DFT results

DFT (r2SCAN) gives GeRuSe (Pmn21) (remark: signs depend on the cell's orientation) a nonlinear optical coefficient d33 of -356 pm/V, a nonlinear optical coefficient d31 of -83.9 pm/V and a nonlinear optical coefficient d32 of 14.6 pm/V.
DFT (r2SCAN) gives SbP₃O₉ (Cc) (remark: signs depend on the cell's orientation) a nonlinear optical coefficient d33 of 1.81 pm/V, a nonlinear optical coefficient d13 of -0.48 pm/V, a nonlinear optical coefficient d31 of -0.22 pm/V, a nonlinear optical coefficient d11 of -0.21 pm/V, a nonlinear optical coefficient d32 of -0.18 pm/V and a nonlinear optical coefficient d12 of -0.15 pm/V.
DFT (r2SCAN) gives BiScSe₃ (R3m) (remark: signs depend on the cell's orientation) a nonlinear optical coefficient d33 of -136 pm/V, a nonlinear optical coefficient d22 of 66.5 pm/V and a nonlinear optical coefficient d31 of 26.2 pm/V.
DFT (r2SCAN) gives Bi2ScInO6 (R3) (remark: signs depend on the cell's orientation) a nonlinear optical coefficient d31 of -6.40 pm/V, a nonlinear optical coefficient d33 of -5.57 pm/V, a nonlinear optical coefficient d22 of -0.87 pm/V and a nonlinear optical coefficient d11 of 0.73 pm/V.
DFT (r2SCAN) predicts that AgZn2GaTe4 (I-42m) (remark: signs depend on the cell's orientation) has a nonlinear optical coefficient d14 of -96.3 pm/V.
DFT (r2SCAN) gives HgAsP (P3m1) (remark: signs depend on the cell's orientation) a nonlinear optical coefficient d33 of -68.1 pm/V, a nonlinear optical coefficient d22 of 38.6 pm/V and a nonlinear optical coefficient d31 of 30.2 pm/V.
DFT (r2SCAN) gives LaScMoO₆ (P312) (remark: signs depend on the cell's orientation) a nonlinear optical coefficient d22 of -2.79 pm/V.
DFT (r2SCAN) gives Sr₂AlSbS₅ (Cmc2₁) (remark: signs depend on the cell's orientation) a nonlinear optical coefficient d32 of 5.88 pm/V, a nonlinear optical coefficient d31 of 5.00 pm/V and a nonlinear optical coefficient d33 of 2.05 pm/V.